V4AgGaC2 (P-6m2, hexagonal) | MACE-MPA-0 (machine-learned potential) | heat of formation: -0.39 eV per atom